With r2SCAN, we obtain for Ba2O6SrU (space group R-3, no. 148) a modulus of the strontium nuclear quadrupole coupling e²Qq/h of 31.8 MHz, a highest Sr NQR frequency of 5.30 MHz, an EFG tensor eigenvalue V_zz for U of 9.09 ×10²¹ V/m², a uranium electric field gradient (EFG) asymmetry parameter of 0.00, an EFG tensor eigenvalue V_zz for O of -0.96 ×10²¹ V/m² and an oxygen electric field gradient (EFG) asymmetry parameter of 0.75.